Calculated properties

α-cristobalite SiO₂(101) surface with 4.9 single silanol groups per nm², band of the Si-O stretch of OH bonded to Hf and Si (one mode per cell) at the reacting site after the step O-HfCl(OH)2* + H2O → O-Hf(OH)3* + HCl (earlier: HfCl4 binds at O-H and loses Cl as HCl, then H2O replaces the grafted group's Cl with OH, releasing HCl (twice)), simulation cell of 1.6 nm² by GGA-PBEsol (remark: not checked against measurements; the product may have lower forms; rough, from few k-points) -> sum of the two in-plane components of the infrared intensity per cell 140 km/mol
β-Si₃N₄(0001) covered with NH₂ (6.0 nm⁻²) and NH (6.0 nm⁻²), band of the bend of CH bonded to two C and Hf (mixed with the C-C stretch of CH bonded to two C and Hf; C-C stretch of CH3 bonded to C; the highest in wavenumber of 5 such; one mode per cell) at the reacting site after the step N-H* + Hf(MeCp)2Me(OMe) → N-Hf(MeCp)2(OMe)* + CH4, simulation cell of 1.5 nm² by rev-vdW-DF2 (remark: not checked against measurements; the product may have lower forms) -> absolute IR intensity A per cell (E-field perpendicular to the surface) 0.6 km/mol
clean Si(001)-(2×1) surface, band of the wag of SiH2 bonded to C and Si (mixed with the umbrella of SiH3 bonded to Si; one mode per cell) at the reacting site after the step Si2H6(g) → Si2H5* + H* (at the two atoms of one dimer (bare Si and bare C)), simulation cell of 2.4 nm² by r2SCAN+rVV10 (remark: not checked against measurements; the product may have lower forms) -> absolute IR intensity A per cell (E-field perpendicular to the surface) 22 km/mol